A Sn_Ca center in CaF₂ (Fm-3m) (atoms exchanged with reservoirs of the pure elements) was studied in HSE06 (remark: not checked against measurements), where its charge-state -4 formation energy (E_F at the VB maximum) equals 40.22 eV.

Sb on As's site in In3AlAs4 (P-43m) (an ordered alloy, in the growth that favours it most, with chemical potentials relative to the elements of 0 eV for Sb and -0.32 eV for As) was studied in r2SCAN+rVV10 with HSE06 band edges (remark: not checked against measurements), where its charge-state 0 formation energy (E_F at the VB maximum) equals 0.28 eV and its formation energy ΔE_f with the Fermi level at the center of the bandgap equals 0.28 eV.

Within r2SCAN with HSE06 band edges, a Feᵢ center in 3C-SiC (F-43m) (under the most favourable growth conditions for the dopant, Δμ_Fe = -0.1 eV relative to the elemental phase) (remark: a lower state may be missing; not checked against measurements) is found to have a charge-state +2 formation energy (E_F at the VB maximum) of 2.57 eV, a charge-state 0 formation energy (E_F at the VB maximum) of 5.43 eV, a charge-state -1 formation energy (E_F at the VB maximum) of 7.76 eV, a charge-state -2 formation energy (E_F at the VB maximum) of 10.49 eV and a formation energy ΔE_f with the Fermi level at the center of the bandgap of 4.80 eV.

Within r2SCAN with HSE06 band edges, a Se_N center in beta-Si₃N₄ (2c Wyckoff site, 3-fold coordinated by silicon at 1.73 Å on average, optimal growth conditions for incorporation, selenium and nitrogen chemical potentials of -0.77 and -2.23 eV relative to the pure elements) (remark: not converged with the cell's size; the defect may not keep this charge in a larger cell; an unsure finite-size correction; not checked against measurements) is found to have a charge-state +3 formation energy (E_F at the VB maximum) of 1.30 eV.